rev-vdW-DF2 predicts that the reaction Ni(tmeda)Cl2* + Al(CH3)3* → Ni(tmeda)Cl* + Al(CH3)3Cl* on Ni(111) (tmeda: tetramethylethylenediamine) (remark: this method missed its lab check; the path may rise further; only an estimate, as no saddle converged; the top lies below the separated reactants or products) has an activation barrier from reactants adsorbed at infinite separation of -0.24 eV.
PBEsol predicts that a single Zn adatom at an A step (with a square microfacet) of Ag(111) (remark: the same calculation in r2SCAN+rVV10 missed its lab check on barriers) has an energy barrier for adatom hops across the upper terrace of 0.075 eV, an activation energy for adatom hopping along the foot of the step of 0.332 eV, a step-down diffusion barrier via the hopping mechanism, relative to the upper-edge site of 0.210 eV, an Ehrlich-Schwoebel (ES) barrier, hopping mechanism, as descent saddle minus terrace saddle of 0.132 eV, a push-out barrier for step descent, from the upper edge of 0.261 eV and an Ehrlich–Schwoebel barrier for exchange (step-descent saddle energy minus terrace saddle energy) of 0.184 eV.